{"formula": "boron nitride (110) [F4̄3m]/Y₃TaO₇ (010) [C222₁] heterostructure", "xc": "r2SCAN+rVV10 with HSE06 band edges", "valence offset (film less substrate) [eV]": -0.32, "conduction offset (film less substrate) [eV]": 0.41}
{"formula": "Ca0.5Ba0.5TiO3/KSb0.5Ta0.5O3 heterojunction, strained to Ca0.5Ba0.5TiO3 (001)", "xc": "a dielectric-dependent hybrid + SOC", "remark": "this method failed a lab check: barrier for electrons", "electron barrier from the first layer into the second [eV]": 1.183}
{"formula": "aluminum arsenide (110) [F4̄3m] on zinc phosphide (100) [P4₂/nmc]", "xc": "r2SCAN+rVV10", "work of separation [J/m²]": 1.72, "shortest distance across [Å]": 2.36, "interface dipole [eV]": 0.08}
{"formula": "4H-SiC (0001) covered by Ni₂Ga₃", "xc": "r2SCAN with HSE06 band edges", "remark": "this method failed its lab check", "electron barrier [eV]": 1.24, "hole barrier [eV]": 1.90}